Computed values

Au3InGaSn [P21/m] by DFT-r2SCAN → magnitude of e²qQ/h at the Ga site 12.6 MHz, maximum gallium nuclear quadrupole resonance (NQR) frequency 6.77 MHz, tin electric field gradient (V_zz) 0.93 ×10²¹ V/m², (V_xx − V_yy)/V_zz at the Sn site 0.76
monoclinic Zn4Pd2Sr3 [C2/m] by DFT-r2SCAN → shortest Pd–Zn distance 2.57 Å, shortest Zn–Zn bond length 2.57 Å, shortest Sr–Zn distance 3.23 Å